r²SCAN, without spin-orbit coupling, over all directions gives Zn3SeS2 (Cc) a mean electron mass of 0.18 electron masses.
DFT-r2SCAN predicts that Au2BaAs4(001) (Fddd) has a surface energy of 0.4 J/m².
the study of adsorption in HSE06+D4 (starting from r²SCAN's structures) gives the (10-10) surface of TiNb3Al2C2 (P3m1) an adsorption energy of O by HSE06+D4 of -2.525 eV.
r²SCAN+rVV10 predicts that Zr4YN4(001) (I4/m) has a work function of 2.5 eV.
r²SCAN+U+rVV10 gives CaMo2O4 (Fd-3m) a volume of 14 Å³ per atom.
a fit to the RPA's screening (on r²SCAN's bands) predicts that ordered Ba0.5Sr0.5Hf0.5Zr0.5O3 (F-43m) has an inverse range of the screening of 1.42 Å⁻¹.
r²SCAN+rVV10 predicts that Ti4CN3 (R-3m) has a net moment of 0.0 μB per atom.
RPBE predicts that Cu7Ni4Li (P-1) (remark: relaxed again to a volume 8% larger than its try's) has an adsorption energy of CO by RPBE of -1.60 eV.